Simulation summary

[Ir(OH)4(H2O)2]⁻ anion in water, octahedral coordination, spin singlet
functional: B3LYP-D4/C-PCM with 12 explicit outer waters
mean Ir–O(hydroxo) distance: 2.060 Å
d_avg(Ir–OH₂): 2.120 Å
mean H-bond count with outer waters (solute as donor): 7
mean number of H-bonds accepted by the solute from the outer waters: 8.7